| Compound | Symmetry | System | Method | Remark | Highest phonon wavenumber at q = 0 (without LO–TO splitting) [cm^-1] |
|---|---|---|---|---|---|
| ordered Mg0.5Zn0.5O | #59 | ε_biax = +2% in the (010) plane, all other strains zero | PBEsol | without LO-TO splitting | 495 |
| ZrMoSiN | R3m | - | MACE-MPA-0 (machine-learned potential) | without LO-TO splitting | 356 |
| HfNiGe | F-43m | +1% biaxial strain in the (001) plane | MACE-MPA-0+D3(BJ) (machine-learned potential) | without LO-TO splitting | 227 |
| KHgCl3 | #221 | - | optB88-vdW | without LO-TO splitting | 247 |
| Ba2ZrSnO6 | #123 | - | SevenNet-l3i5 (machine-learned potential) | without LO-TO splitting | 672 |
| Pb2HfNbO6 | #99 | - | SevenNet-l3i5 (machine-learned potential) | without LO-TO splitting | 672 |
| half-Heusler LaPtBi | - | - | RPBE | without LO-TO splitting | 122 |
| rock-salt HfC | #225 | [001]–[110] shear strain: +2.25% | LDA | without LO-TO splitting | 468 |